Simulation summary

orthorhombic cobalt manganese oxide (CoMnO₄) (Pmc2₁) by r2SCAN+U+rVV10 -> barrier height for layer gliding 1.79 meV Å⁻²
orthorhombic rhenium phosphide (ReP₃) (Pnma), (100) face by r2SCAN (remark: may be polar) -> specific surface energy 1.55 J/m^2
Pd4GeSb (Pnma), (001) surface by r2SCAN -> specific surface energy 0.97 J/m^2
monoclinic Ti₃₂C₂₄N₈S (Cm), no spin by r2SCAN -> V/N 10.1 Å³/atom
orthorhombic cesium indium oxide (CsIn₃O₅) (Pnma), (101) face by the study of adsorption in HSE06 (starting from r2SCAN's structures) -> CO adsorption energy (HSE06) -0.19 eV
orthorhombic silicon triboride (SiB₃) (Imma), Ga in an interstitial position (Gaᵢ) by r2SCAN, against HSE06's band edges -> distance of the deepest charge transition level from the closer band edge 0.74 eV
tetragonal intermetallic Ni₅Ir₄ (I4/mmm) by r2SCAN -> E_form 0.06 eV/atom
Ba2CoF6 (I4/mmm) by r2SCAN+U -> magnetic moment per atom 0.00 μB per atom
monoclinic ordered In₀.₇₅Al₀.₂₅N (Cm), C in an interstitial position (Cᵢ) by r2SCAN -> ΔV_rel(C_i) 14.4 Å^3, change in total magnetization of the cell upon insertion of one C atom 1.89 μB
orthorhombic Sr₂BN₂F (Pnma) by an estimate of Ce³⁺'s light (r2SCAN+U ΔSCF and a learned potential's force constants) -> estimated Ce³⁺ Stokes shift 0.52 eV, estimated PL linewidth of each Ce(III) doublet component at T = 300 K 293 meV
tetragonal intermetallic TiIr (P4/mmm) by r2SCAN -> compression modulus 246 GPa
orthorhombic scandium zirconium niobium carbide (ScZr₂NbC₄) (Cmmm) by r2SCAN -> V/N 12.4 Å³/atom
monoclinic barium yttrium oxide (Ba₂Y₂O₅) (C2/m), N in an interstitial position (Nᵢ) by r2SCAN -> change in total magnetization of the cell upon insertion of one N atom 1 μB
L12 ScIn₃ (Pm-3m) by LDA -> elastic shear modulus 29 GPa, modulus of elasticity 76 GPa
monoclinic magnesium niobium nitride (Mg₂NbN₃) (C2/c) by MS2 -> V/N 10.3 Å³/atom
NiGeSb (P21/c) by RPBE (remark: on (100)) -> RPBE electric double-layer capacitance 15.6 μF/cm², E_pzc from RPBE -0.21 V
hexagonal zirconium gallium carbide (Zr₂GaC) (P6₃/mmc), P in an interstitial position (Pᵢ) by r2SCAN -> change in total magnetization of the cell upon insertion of one P atom 0.00 μB
zinc-blende AlP (F-43m), (110) surface, against: Si by band alignment in G0W0 (on r2SCAN's bands) -> electron affinity χ at the G_0W_0 level 4.09 eV, G0W0 conduction band offset relative to silicon 0.53 eV, VBO relative to Si (G0W0, positive for a VBM below that of Si) 0.79 eV, G₀W₀ limiting barrier height for carriers from silicon 0.53 eV
orthorhombic lanthanum indium oxide (La₃InO₆) (Cmc2₁) by r2SCANh -> E_form -3.23 eV/atom
monoclinic Ba₂Ta₆O₁₅(TeO₃)₂ (C2/m) by r2SCAN -> mass per unit volume 7.12 g/cm3, energy above the convex hull of competing phases -8 meV/atom, cohesive energy of the solid 6.57 eV/atom
triclinic Ni₁₆TiSi₁₅O₄₈ (P1) by r2SCAN+U -> largest atom-resolved magnetic moment 1.73 μB, magnetization 0.00 T, E(lowest non-FM order) − E(FM) -1 meV per magnetic atom
trigonal CBTS (BaCu₂SnS₄) (P3₁21), (10-13) face by r2SCAN+rVV10 (remark: may be polar) -> specific surface energy 0.69 J/m^2
monoclinic silver zinc indium selenide (AgZnInSe₃) (Cm), (51-2) face by r2SCAN+rVV10 -> specific surface energy 0.49 J/m^2
Tb32GaPo31 (Pm-3m) by r2SCAN+rVV10 (remark: 4f moments left out) -> magnetic moment per atom 0.00 μB per atom
orthorhombic magnesium metastannate (MgSnO₃) (Cmcm), (023) face by r2SCAN (remark: perhaps lowered by a distortion) -> specific surface energy 1.30 J/m^2
orthorhombic calcium thulium indium selenide (Ca₂TmInSe₅) (Cmc2₁) by r2SCAN+rVV10 -> E_form -1.78 eV/atom
cubic Cs₁₆IF₁₅ (Fm-3m) by HSEsol -> computed electronic band gap 6.52 eV
orthorhombic zirconium iridium silicide (Zr₂Ir₃Si₅) (Ibam), (130) face by r2SCAN -> specific surface energy 1.80 J/m^2
tetragonal lead titanium oxide (PbTi₁₅O₃₂) (P-4m2) by r2SCANh -> V/N 11.6 Å³/atom
trigonal V₃SeCl₇ (P3m1), (0001) face by r2SCAN -> specific surface energy 0.03 J/m^2
rhombohedral plutonium aluminum germanide (Pu₂Al₃Ge) (R-3m) by r2SCAN -> elastic shear modulus 62 GPa, modulus of elasticity 149 GPa
orthorhombic intermetallic GdCo₂Ga (Pmma) by r2SCAN -> E_form -0.32 eV/atom